First-principles data

TASK predicts that an interstitial H atom close to the interface of a-Al2O3 with bixbyite-type In2O3(001) (0.6 Å deep in the amorphous Al2O3 measured from interface #2, number of bonds: 1 to O for charge +1 e, 2 to Al for charge -1 e) (remark: one site in one model; one charge is only metastable; its depth differs with its charge; the same calculation in HSE06 missed its lab check) has an ε(+1/-1) relative to the valence band maximum of bixbyite In2O3 of 3.42 eV.